LDA run on rhombohedral VSe2H (R3m), 2D sheet, N = 3 layers finished: calculated band gap = 0.92 eV
PBEsol run on rhombohedral CdHg6Te7 (R3m), neutral tellurium vacancy (site 2 of 7), 42-atom supercell finished: mean outward shift of the defect site's first shell of neighbours = 0.010 Å, largest shift of a host atom = 1.624 Å
MACE-MPA-0 (machine-learned potential) run on trigonal Ga4B2As3Sb3 (P3m1) finished: elastic constant C44 = 25.02 GPa, Poisson's ratio (Hill average) = 0.329, Vickers hardness (empirical estimate) = 3.507 GPa
HSE06 run on tetragonal Ba2Ta5O9 (P4/mmm), neutral tantalum vacancy (6-fold site), 32-atom supercell, elemental reference states (remark: doubtful: it includes the strain energy of another functional's geometry) finished: defect formation energy = 4.72 eV
PET-OMat-S (machine-learned potential) run on trigonal Nb6C5N (P-31m), neutral nitrogen on the carbon site (site 3 of 3), 36-atom supercell, elemental reference states finished: defect formation energy = -1.35 eV
HSE12+SOC run on monoclinic Zn4SSe3 (Cm), neutral sulfur vacancy, 32-atom supercell finished: calculated widest gap near the Fermi level = 2.756 eV, calculated gap between filled and empty levels = 2.756 eV
PBEsol run on monoclinic CaLaAl2Si2 (C2/m) finished: density of states within about 0.4 eV of the Fermi level = 0.456 states/eV per atom, shear modulus (Hill average) = 50.37 GPa, Young's modulus (Hill average) = 121.2 GPa, Poisson's ratio (Hill average) = 0.203, longitudinal speed of sound in a polycrystal = 6.087 km/s, transverse speed of sound in a polycrystal = 3.717 km/s
PBEsol run on monoclinic Sn3Ge2Si(010) slab (Cm), H-capped slab of thickness 8.6 Å finished: surface energy relative to the bulk and H2 molecules = 0.396 J/m²
HSE06 run on monoclinic Ag2InGaSe2Te2(100) slab (C2), thickness t = 15.6 Å finished: calculated band gap = 0.88 eV
PBEsol run on hexagonal Mg3Y3CuSi2(10-10) slab (P-62m), thickness t = 12.4 Å finished: work function = 3.04 eV
HSE06 run on monoclinic CsAlTe2 (C2/c) finished: energy of formation = -0.99 eV per atom
r2SCAN+rVV10 run on orthorhombic Ag2NiGaF8(010) slab (Cmmm), thickness t = 11.1 Å finished: density of states within about 0.2 eV of the Fermi level = 0.290 states/eV per atom, spin polarisation near the Fermi level = 86.85 %, largest spin moment on one atom = 1.552 μB
HISS run on hexagonal CaC6 (P63/mmc), neutral calcium vacancy, 42-atom supercell finished: density of states within about 0.4 eV of the Fermi level = 0.168 states/eV per atom
EAM (force field) run on tetragonal Co3PdNi3(100) slab (I4mm), thickness t = 3.8 Å finished: surface energy = 2.10 J/m²
r2SCAN run on monoclinic Y3Sc4AlN8 (P2) finished: calculated widest gap near the Fermi level = 0.596 eV, calculated gap between filled and empty levels = 0.596 eV
PBEsol run on monoclinic In4As3PS4 (Cm) finished: density = 5.545 g/cm³, mean distance to the nearest neighbour = 2.522 Å, lattice constant a = 7.913 Å, lattice constant b = 7.611 Å, lattice constant c = 9.060 Å, β of the conventional cell = 112.2 °
LDA run on orthorhombic Mg5Y6Bi (Immm), neutral yttrium vacancy (next to 2 Bi, 6 Mg and 6 Y), 24-atom supercell, elemental reference states (remark: doubtful: it includes the strain energy of another functional's geometry) finished: defect formation energy = 1.63 eV
r2SCAN run on hexagonal VAu3 (P63/mmc) (remark: not the ground state) finished: net moment = 0.75 μB per atom
PBEsol run on hexagonal Sc5Ge3 (P63/mcm), sodium substituting for germanium, site fraction 1/12 finished: density of states within about 0.4 eV of the Fermi level = 0.787 states/eV per atom
MS0 run on monoclinic Hf2NiP(010) slab (P21/m), thickness t = 5.3 Å (remark: doubtful: it includes the strain energy of another functional's geometry) finished: surface energy = 2.27 J/m²
r2SCAN run on monoclinic Pb8Se3S3 (C2/m) finished: calculated band gap = 0.00 eV
LDA run on tetragonal In6As5Sb (P-4m2) finished: bulk modulus = 57 GPa
r2SCAN run on tetragonal Rh4Al(110) slab (I4/m), thickness t = 8.4 Å finished: work function = 4.77 eV
r2SCAN run on zinc-blende GaSb (F-43m), Zr substituting for Ga, 1 in 16 finished: net spin moment of the cell = 0.926 μB, largest spin moment on one atom = 0.512 μB